Compound & Space group & Theory & Mean electronic dielectric constant ε∞ & Static refractive index n(0) averaged over directions \\
\hline
MgIn2Se2S2 & P1 & DFT-PBEsol & 6.282 & 2.506 \\